optB88-vdW//rev-vdW-DF2 predicts that AlH(CH3) adsorbed on Al-terminated γ-TiAl(110) precovered with 17.5 F per nm² (1.37 nm² cell) (remark: the same calculation in rev-vdW-DF2 missed its lab check on clean surfaces; the surface itself rearranges; the layer rearranges into a lower form than its reference; the search may have missed a lower arrangement of the layer; may include a further rebuilding of the surface) has a formation energy using bulk aluminum and the gas-phase CH4 molecule as references of -0.12 eV.

r2SCAN+rVV10//rev-vdW-DF2 gives CH3CH(CH3)NCHCNCH(CH3)CH3 on Co/Si-terminated CoSi2(110) (remark: the same calculation in rev-vdW-DF2 missed its lab check) a reaction energy to form it from the gases CH4, NH3 and H2 of 6.43 eV.

DFT-HSE06 predicts that one extra H2O molecule (intact or dissociated into two OH groups) in amorphous In-Ga-Zn-O (In:Ga:Zn = 2:1:2) (averaged over sites adjacent to cavities, Fermi level at the CBM, with respect to gaseous H₂O) (remark: a learned potential made the glass; not checked against measurements, and a related check on crystals missed; without dispersion) has a formation energy, charge 0, as two hydroxyls of -0.75 eV.

HSE06 (relaxed in HSE06) predicts that F on O's site in amorphous In-Ga oxide (In:Ga = 1:1) (at an O site originally bonded to Ga at 1.83 Å, In at 2.09 Å, In at 2.10 Å, Fermi level at the conduction band minimum, against ½F2 and ½O2) (remark: a learned potential made the glass; not checked against measurements; one site in one model; includes a lasting rearrangement of the glass) has a formation energy in charge state +1 of -0.94 eV.

DFT-HSE06 gives a Si vacancy near the interface of SiO2 on Si(001) (model 3) (0.5 Å into the Si from interface 1, at a site bonded to 4 Si, Fermi level at the VBM of Si, against Si) (remark: one site in one model; includes a wider rearrangement of the stack; its rebonding leaves an atom further out short of a bond; not checked against measurements) a defect formation energy in charge state -2 of 4.30 eV.

rev-vdW-DF2 gives the cyclic surface species cyclo[CH2CH2CH2CH2CH] on the mixed aluminum/ruthenium-terminated RuAl(110) face (remark: this method missed its lab check) an energy of formation from CH4(g) and H2(g) of 3.19 eV.

HISS predicts that vacant O site near the boundary between non-crystalline La2O3 and non-crystalline SiO2 (a-La2O3, 4.9 Å from interface 1, 4-La-bonded site, E_F at a-La2O3 VBM, chemical potential from the O2 molecule) (remark: one site in one model; includes a wider rearrangement of the stack; not converged with the cell's size; not checked against measurements) has a defect formation energy in charge state +1 of 1.26 eV, a defect formation energy in charge state 0 of 5.70 eV and a defect formation energy in charge state -2 of 15.58 eV.

RPBE//rev-vdW-DF2 predicts that Al(dmap)(CH3) adsorbed on Al-terminated Ni2Al3(10-11) (dmap: 1-dimethylamino-2-propoxide) (remark: the same calculation in rev-vdW-DF2 missed its lab check) has an E_f [Al(s)/CH4(g)/H2O(g)/NH3(g)/H2(g) references] of 4.60 eV.

DFT-r2SCAN gives an O vacancy near the interface of SiO2 on strain-relaxed Si0.75Ge0.25(001) (site with bonds to 2 Si in the amorphous SiO2 layer, 3.1 Å from interface 1, E_F at the top of the Si0.75Ge0.25 valence band, with respect to O2 molecules) (remark: one site in one model; not checked against measurements) a defect formation energy in charge state +1 of 8.34 eV and a defect formation energy in charge state 0 of 5.73 eV.

rev-vdW-DF2 gives Ni(tmeda) adsorbed on Si-terminated NiSi2(111) precovered with 15.6 Ni per nm² (1.15 nm² cell, tmeda: tetramethylethylenediamine) (remark: this method missed its lab check on clean surfaces) a formation energy taking Ni(s), CH4(g), NH3(g) and H2(g) as the reference states of 4.23 eV and a change in adsorbate binding energy from the clean surface (positive = weakened, negative = strengthened) of 0.37 eV.

RPBE//rev-vdW-DF2 predicts that cyclo[CCH2CH2CHCHCH2CH2CH] adsorbed on Al/Cu-terminated θ-CuAl2(101) (remark: the same calculation in rev-vdW-DF2 missed its lab check) has an energy of formation from CH4(g) and H2(g) of 9.75 eV.

HISS predicts that a Ge vacancy near the SiO2/relaxed Si0.25Ge0.75(001) interface (2.1 Å inside the Si0.25Ge0.75 at interface 2, a site bonded to 2 Ge and 2 Si, Fermi level at Si0.25Ge0.75 VBM, with Ge as reservoir) (remark: one site in one model; the carrier is trapped on other atoms nearby; not converged with the cell's size; not checked against measurements) has a defect formation energy in charge state -1 of 3.68 eV and a defect formation energy in charge state -2 of 4.49 eV.

DFT-r2SCAN gives H interstitial near the Si2N2O–Si(001) interface (2.7 Å into the Si from interface 1, bonded to 1 N at charge +1, bonded to 1 Si at charge -1, Fermi level at the VBM of Si, against H2 molecules) (remark: one site in one model; its depth differs with its charge; not checked against measurements) a defect formation energy in charge state +1 of 0.46 eV.

optB88-vdW//rev-vdW-DF2 gives Al(C2H5)I* on Al-terminated D0₂₃ (tI16) ZrAl3(110) (remark: the same calculation in rev-vdW-DF2 missed its lab check; some starts fell apart, so it may be short-lived) a formation energy taking Al(s), CH4(g), HI(g) and H2(g) as the reference states of -1.13 eV.

optB88-vdW//rev-vdW-DF2 predicts that cyclic C(CH)CCCCH(O) adsorbed on the Ir(100) surface (remark: the same calculation in rev-vdW-DF2 missed its lab check) has a reaction energy to form it from the gases CH4, H2O and H2 of 8.54 eV.

DFT-HSE06 gives interstitial H near the interface of Al2O3 on Ge(001) (2.2 Å into the Ge from interface 2, the lower (001) face of Ge against Al2O3, bonded to 1 O at charge +1, bonded to 1 Ge at charge -1, Fermi level at the VBM of Ge, against H2 molecules) (remark: one site in one model; not checked against measurements) a defect formation energy in charge state 0 of 1.24 eV and a defect formation energy in charge state -1 of 1.50 eV.

DFT-HSE06 predicts that V_Ge near the interface of Si0.5Ge0.5 grown pseudomorphically on Si(001) (2.1 Å into the Si0.5Ge0.5 from interface 1, at a site bonded to 4 Si, Fermi level at the VBM of Si0.5Ge0.5, against Ge) (remark: one site in one model; a nearby site is lower; a lower state of another sort isn't counted; not checked against measurements) has a defect formation energy in charge state 0 of 3.61 eV and a defect formation energy in charge state -1 of 3.97 eV.

DFT-r2SCAN gives interstitial O near the interfaces of the HfO2/SiO2/Si(110) structure (4.0 Å into the amorphous HfO2 from interface 3, the second interface of SiO2 with HfO2, bonded to 2 Hf + 1 O at charge 0, bonded to 3 Hf at charge -2, Fermi level at the VBM of Si, against O2 molecules) (remark: one site in one model; the defect moves or rebonds away from this site; its depth differs with its charge; not checked against measurements) a defect formation energy in charge state -2 of -3.08 eV.

HISS gives N substituting for Si close to the interface of SiO2 with the polar 4H-SiC surfaces (0.6 Å into the 4H-SiC from interface 2, the C face, (000-1), of 4H-SiC against SiO2, at a site bonded to 4 C, Fermi level at the VBM of 4H-SiC, against N2 molecules and Si) (remark: one site in one model; includes a wider rearrangement of the stack; its depth differs with its charge; not checked against measurements) a defect formation energy in charge state +2 of 1.21 eV.

DFT-HSE06 predicts that a Ge vacancy near the HfO2/Ge(001) interface (interface 1 (upper (001) face of Ge, against HfO2), 4.7 Å into the Ge, site coordinated by 4 Ge, E_F at VBM of Ge, Ge reference) (remark: one site in one model; not checked against measurements) has a defect formation energy in charge state +2 of 3.56 eV, a defect formation energy in charge state +1 of 3.22 eV, a defect formation energy in charge state 0 of 2.96 eV and a defect formation energy in charge state -3 of 3.97 eV.

RPBE//rev-vdW-DF2 predicts that atomic H adsorbed on Al/Ni-terminated NiAl(110) precovered with 3.0 (EtCp) per nm² (A = 1.64 nm²) (remark: the same calculation in rev-vdW-DF2 missed its lab check on clean surfaces) has a formation energy with H2(g) as the reference state of -0.23 eV.

DFT-r2SCAN gives interstitial Ga near the interface of amorphous SiO2 on amorphous InGaZnO4 (model 2) (0.9 Å into the amorphous InGaZnO4 from interface 2, bonded to 5 O at charge +3, bonded to 3 O + 1 Si at charge +1, Fermi level at the VBM of amorphous InGaZnO4, against α-Ga) (remark: one site in one model; not converged with the cell's size; its depth differs with its charge; not checked against measurements) a defect formation energy in charge state +2 of -1.59 eV.

DFT-HSE06 gives Cl interstitial in amorphous In-Ga-Zn-O (In:Ga:Zn = 1:1:4) (at a site where it rests at charge -1 as a chloride ion, with Cl bonded to Zn at 2.45 Å, Zn at 2.49 Å, Zn at 2.65 Å, Zn at 2.76 Å, Fermi level at the conduction band minimum, against ½Cl2) (remark: a learned potential made the glass; not checked against measurements; one site in one model; includes a lasting rearrangement of the glass) a formation energy in charge state -1 of -0.88 eV.

HISS predicts that Hf-site In near the a-HfO2/a-In2O3 interface (2.2 Å from interface 1 into the amorphous HfO2 layer, 6 O neighbours, Fermi level at the valence-band maximum of amorphous In2O3, elemental references tetragonal In and hcp Hf) (remark: one site in one model; a hybrid's energy for a metal is a doubtful reference; not checked against measurements) has a defect formation energy in charge state +1 of 5.12 eV, a defect formation energy in charge state 0 of 7.67 eV and a defect formation energy in charge state -1 of 9.18 eV.

optB88-vdW//rev-vdW-DF2 predicts that H adatom on Mo(321) precovered with 5.4 Si atoms per nm² (A = 1.11 nm²) (remark: the same calculation in rev-vdW-DF2 missed its lab check on clean surfaces) has a formation energy with H2(g) as the reference state of -0.61 eV and a change in adsorbate binding energy from the clean surface (positive = weakened, negative = strengthened) of 0.14 eV.

HISS gives an O vacancy near the interface of amorphous HfO2 on one-layer WS2 (a-HfO2, distance to interface 2: 6.1 Å, site coordination: 3 Hf, E_F = E_VBM(ML WS2), reference: O2 molecule) (remark: one site in one model; a nearby site is lower; a lower state of another sort isn't counted; not converged with the cell's size; a lower structure may be missing; not checked against measurements) a defect formation energy in charge state +2 of 0.34 eV.

optB88-vdW//rev-vdW-DF2 predicts that cyclic C(O)CCH2CH2CHCCH2CH2 adsorbed on the Pt(111) surface (remark: the same calculation in rev-vdW-DF2 missed its lab check) has a reaction energy to form it from the gases H2O, CH4 and H2 of 7.72 eV.

HISS predicts that interstitial H at the interfaces of Si3N4 on both polar surfaces of GaN (3.7 Å into the GaN from interface 1, the Ga face, (0001), of GaN against Si3N4, bonded to 1 N at charge +1, bonded to 2 Ga at charge -1, Fermi level at the VBM of GaN, against H2 molecules) (remark: one site in one model; not checked against measurements) has a defect formation energy in charge state +1 of -1.20 eV.

rev-vdW-DF2 predicts that atomic Mo adsorbed on Si-terminated Mo3Si(110) precovered with 5.9 F per nm² (1.35 nm² cell) (remark: this method missed its lab check on clean surfaces) has an E_form relative to bulk Mo of 1.33 eV and a change in adsorbate binding energy from the clean surface (positive = weakened, negative = strengthened) of 0.14 eV.

HISS gives N_i point defect near the interface of a-Al2O3 on a-InGaZnO4 (1.1 Å into the amorphous InGaZnO4 from interface 1, bonded to 1 Ga + 2 O at charge +3, bonded to 1 Al + 1 Ga + 1 O + 1 Zn at charge -1, Fermi level at the VBM of amorphous InGaZnO4, against N2 molecules) (remark: one site in one model; not converged with the cell's size; not checked against measurements) a defect formation energy in charge state +3 of -5.13 eV.

r2SCAN+rVV10//rev-vdW-DF2 gives the CH3C(CH2)(CH3)NH2 adsorbate on Co(0001) (remark: the same calculation in rev-vdW-DF2 missed its lab check) a reaction energy to form it from the gases CH4, NH3 and H2 of 2.35 eV.

DFT-r2SCAN predicts that gallium on the silicon site near the interface of Si3N4 on polar-face Al0.25Ga0.75N (2.8 Å into the amorphous Si3N4 from interface 2, the N face, (000-1), of Al0.25Ga0.75N against Si3N4, at a site bonded to 4 N, Fermi level at the VBM of Al0.25Ga0.75N, against α-Ga and Si) (remark: one site in one model; not checked against measurements) has a defect formation energy in charge state -2 of 6.19 eV.